Computed values

amorphous InGaZnO4 with a low mass density of 5.24 g cm⁻³, Ga atom (with a share of the trapped electrons; neighbours O at 1.87, 1.90 and 1.92 Å; nearest metal Zn at 2.51 Å; 1.81 Å from the defect) at an O vacancy (charge 0; the missing O was bonded to 1 In, 1 Ga and 1 Zn; nearest metals Zn at 1.6 Å, Ga at 1.8 Å, In at 2.5 Å, Zn at 2.6 Å and In at 3.1 Å) by HSE06 ΔSCF on r2SCAN geometries (remark: not checked against measurements; a learned potential made the glass) → core-level Ga 2p binding-energy shift (relative to its element's mean in the defect-free film) -0.62 eV